PBEsol run on Sc₂Ti₂O₇ (C2/m), uniaxial [100] strain of +1.5% finished: min. optical phonon freq. at Γ (imag. as negative) = 98.40 1/cm, mean electronic dielectric constant ε∞ = 4.677, directionally averaged long-wavelength refractive index = 2.163
PBEsol run on Ge₂N₂O (Cmc2₁) finished: bulk modulus = 80 GPa